Calculated properties

the aqueous oxidation of the Si-Si bond of SiH(SiH3)2-SiH3 (a cluster model of silicon) by HO2⁻, 3 further explicit waters, etchant at 1 mol/L, multistep oxidation
functional: ωB97M-V/SMD//B3LYP-D4
remark: this method missed its lab check
ΔG‡(25 °C, largest rise from reactants or any earlier minimum): 40.6 kJ mol⁻¹
base-10 logarithm of the per-bond Eyring rate in s⁻¹ at 25 °C and an etchant concentration of 1 mol L⁻¹: 5.7
Eyring log(k2/M⁻¹ s⁻¹) per bond at 25 °C and infinite dilution: 5.7

wurtzite GaN doped with Sc (25% of all cation sites), with the dopants restricted to alternating c-planes, Ga36Sc12N48 supercell, cell relaxed to zero stress, no domain walls
functional: r2SCAN+rVV10
remark: this method missed its lab check
piezo coefficient d33: 6.2 pm/V
piezo coefficient d31: -2.6 pm/V
piezo coefficient d15: -4.3 pm/V
d33,f piezo coefficient of a clamped thin film (c-axis direction): 4.07 pm/V

interstitial N at the coincidence interface of tetragonal MoSi2(110) with Ti-terminated TiN(111), ground-state interstitial site, one solute per 0.71 nm² of interface, 4:9 surface-cell match, rotation angle 0.1°, TiN under 0.9% and 0.6% in-plane strain
functional: DFT (r2SCAN)
remark: not checked against measurements; an idealized interface, with no sites tried inside the TiN
ΔE for moving the solute from an interstitial site in bulk MoSi2 to the segregation site (negative = downhill): -3.84 eV

4H-SiC, F atom occupying a C lattice site complexed with a P atom occupying a Si lattice site, 4H polytype, charge +1, spin 1/2, on the hexagonal site of Si and the quasi-cubic site of C, about C1 symmetry, nucleus: Si with 4 C at 1.88 to 1.91 Å, 3.09 Å from the atom with the most spin
functional: hybrid DFT (HSE06)
remark: the isotropic part lacks core polarization
smallest-magnitude principal value of the ²⁹Si hyperfine tensor: -17.8 MHz
middle principal silicon-29 HFC value by magnitude: -18.4 MHz
²⁹Si principal hyperfine coupling constant of largest magnitude: -25.0 MHz

surface-chlorinated monoclinic HfO2(-111) (Cl coverage: 9.2 atoms/nm²), reaction Hf* + en(g) → Hf(en)* (en = ethylenediamine) at a top Hf atom (originally bonded to 4 O and 3 Cl), 1.31 nm² surface cell
functional: ωB97M-V//r2SCAN+rVV10
remark: not checked against measurements; includes the strain of a crowded layer; may include a rearrangement of the surface
reaction energy of the ligand's uptake: -2.36 eV

hydroxylated α-Al2O3(0001) surface with 15.3 bridging OH groups per nm², C atom (in C13H17HfO; bonded to 3 C and Hf) of the adsorbed product of the step O-H* + Hf(MeCp)2Me(OMe) → O-Hf(MeCp)2(OMe)* + CH4, adsorbed at a surface density of 0.73 × 10¹⁴ per cm²
functional: r2SCAN on r2SCAN+rVV10 geometries
remark: the product may have lower forms
net Bader charge of the carbon atom in the ground state: -0.20 e
final-state Bader charge of C, including the core-hole charge: -1.27 e
adsorbate Bader electron gain in the core-hole state (overstates charge transfer): 0.14

interstitial Mo solute atom in hydrogen-containing amorphous silicon nitride (SiN:H, 20% H), charge state +2, EF at midgap, averaged over the lowest-energy site of each cell
functional: DFT (r2SCAN)
remark: not checked against measurements; the glass is a bond-switching model; the glass settled further in some cells
solution energy relative to bulk Mo: 4.40 eV
E_sol (ref. free Mo atom): -1.22 eV

SiF* dissociation to F* + Si* over Si-terminated CoSi2(111)
functional: r2SCAN+rVV10//rev-vdW-DF2
remark: not checked against measurements
reaction energy relative to isolated adsorbed species, without coadsorbate interactions: 0.58 eV